Formula; Symmetry; Functional; Calculated band gap [eV]; experimental value
PbBi2Te2Se2; R-3m; HSE; 0.6; -
CsRbCl2; Fm-3m; r2SCAN+rVV10; 6.0; -
KAu(IO3)4; P1; HSE; 3.6; -
SrScHO2; P4/mbm; HSE; 3.8; -
Cs4CdP2; R-3m; HSE; 1.4; -
C3HSe; Cmcm; HSE; 2.2; -
ThCoB4; Cmmm; r²SCAN; 0.0; -
TlSbSe2; R3m; HSE; 0.5; TlSbSe2 (monoclinic, P21): band gap = 0.82 eV (single crystal)
Rb2CdGe4; Imm2; HSE; 1.6; -
NaCuTe; P-6m2; HSE; 1.1; -
ZrNI; C2/c; HSE; 2.6; -
RbMoOCl5; Imm2; HSE; 1.4; -
SrNpN3; Pm-3m; HSE; 0.8; -
ZrCo3B2; P6/mmm; GGA-PBEsol; 0.0; -
ordered NaGa0.5Al0.5Si; P-6m2; HSE; 0.7; -
C3N; P6/mmm; r²SCAN; 0.0; -